Simulation summary

According to transition-state theory on r2SCAN+rVV10 with RPBE's prefactor, one Ru adatom at the triangular-microfaceted B step of the Co(0001) surface (remark: this method missed its lab check on barriers) has a jump rate per path parallel to the step at its foot, 25 °C of 2.1e+06 s⁻¹, a jump rate per path parallel to the step at its foot, 100 °C of 3.4e+07 s⁻¹, a jump rate per path parallel to the step at its foot, 250 °C of 7.8e+08 s⁻¹ and a jump rate per path parallel to the step at its foot, 400 °C of 4.4e+09 s⁻¹.
According to DFT-PBEsol, interstitial N in a stack of monoclinic HfO2(010) between W(110) electrodes (1.3 Å from the electrode's outer plane at interface 1, 9.4×10¹³ per cm²) (remark: one site in one model) has an electron transfer to the electrode from the defect (QTAIM/Bader), number of electrons of -1.17 and a Q_Bader(N) of -1.50 e.
According to DFT (LDA), wurtzite-structure Al0.67Sc0.33N containing 8.33 at.% zinc and 8.33 at.% silicon relative to total cations (relaxed lattice parameters and positions (zero stress), one Al24Sc16Si4Zn4N48 SQS, no configurational averaging) has a longitudinal acoustic velocity along c (open circuit) of 8.18 km s⁻¹.
According to transition-state theory on r2SCAN+rVV10, the reaction OH* + BuPO3H2 → O2P(OH)Bu* + H2O (BuPO3H2 = butylphosphonic acid) on amorphous HfO2 with 6.7 OH per nm² (1.19 nm² cell, gas at 10 Pa) (remark: this method missed its lab check on sticking probabilities; a higher saddle may lie on the way; a lower path may exist; one patch of a glass that a learned potential made; with estimated vibrations) has an Arrhenius activation energy for reaction from the adsorbed state (250 °C) of 0.14 eV, a log₁₀ of the Arrhenius prefactor for the surface reaction starting from the adsorbed state, in s⁻¹, at 250 °C of 12.7, a common logarithm of the forward reaction rate coefficient (per second, from the adsorbed state) at 250 °C of 11.3, a log10 kr (reverse reaction, kr in s⁻¹) at 250 °C of 11.5 and a lg of the reactive collision probability at the surface at 250 °C of 0.0.
According to ωB97M-V//ωB97X-D3(BJ), the gas-phase dissociation HfF2(NMe2)⁻ → HfF2 + NMe2⁻ (remark: not checked against measurements; the spin-orbit correction may lower a closed shell slightly too much) has a dissociation energy (T = 0 K) of 4.06 eV.
According to rev-vdW-DF2//r2SCAN+rVV10, the reaction imidazole → N2C3H3* + H* (by N-H scission, opening one of the surface's Si-O bonds) on amorphous SiO2 with 4.1 OH per nm² (1.45 nm² cell) (remark: r2SCAN+rVV10 missed its lab check on barriers; one patch of a glass that a learned potential made; the slab has a lower form) has an activation barrier relative to the adsorbed state of 2.25 eV and an ETS relative to the separated reactants of 0.97 eV.
At the ωB97X-D3(BJ) level, gas-phase ligand exchange between RuF5 and Si2H6 to form RuHF4 and SiH3SiH2F shows a molar reaction entropy ΔrS at T = 298 K and p = 1 bar of 18.8 J/(mol K) and a ΣZPE(products) − ΣZPE(reactants) of 1.7 kJ/mol.
At the rev-vdW-DF2 level, the reaction cyclo[C(CH2CH3)CH2CH2CH2CH2]* → cyclo[C(CH2CH3)CH2CH2CH2CH]* + H* on Ni/Si-terminated NiSi(010) (axes b < a < c) shows a dTS(C-H), breaking bond of 1.67 angstrom, a magnitude of the imaginary vibrational wavenumber at the saddle point, slab kept rigid of 893 cm^-1, a net charge on the adsorbate at the saddle point (Bader partitioning) of -0.75 e and a ΔE_ZPE‡ for the forward reaction of -0.14 eV.
At the DFT-HSE06 level, a nearest-neighbor F_O–N_O pair in c-indium(III) oxide (lowest-energy configuration for each charge state) (remark: the pair may not be bound; its two charges lie on unlike sites or axes; not checked against measurements) shows a (+2/+1) CTL above the VBM of 1.32 eV, a pressure coefficient of the (+2/+1) transition level relative to the valence band maximum of -4 meV/GPa and a pressure coefficient of the energy separation from the (+2/+1) level up to the CBM of 41 meV/GPa.
According to RPBE-D3//r2SCAN+rVV10, benzaldehyde adsorbed on β-Si3N4(0001) with 6.0 NH2 and 6.0 NH per nm² (intact molecule, surface coverage 0.67 nm^-2) (remark: not checked against measurements) has an E_slab+ads − E_slab − E_ads,free of -0.55 eV.
According to LAK on r2SCAN geometries, an O atom (bonded to 2 Ga and 2 Zn at 1.92 to 2.10 Å) in amorphous Ga-Zn oxide (Ga:Zn = 5:1) (defect-free, quenched sample 1) (remark: such values missed their lab check; a learned potential made the glass; the sign means little, as η is near 1) has a ¹⁷O QCC (C_Q) of -1.62 MHz.
At the HSE06 on r2SCAN geometries level, a Zn atom (bonded to 3 O; 3.03 Å from the defect) at an O vacancy holding one H (charge +1; as H on metal; the missing O was bonded to 3 In; nearest metals In at 2.2 Å, In at 2.2 Å, In at 3.0 Å, Zn at 3.2 Å and In at 3.7 Å) in underdense amorphous InGaZnO4 of density 4.75 g/cm³ (remark: such values missed their lab check; a learned potential made the glass) shows a ⁶⁷Zn NQCC (C_Q) of 54.3 MHz.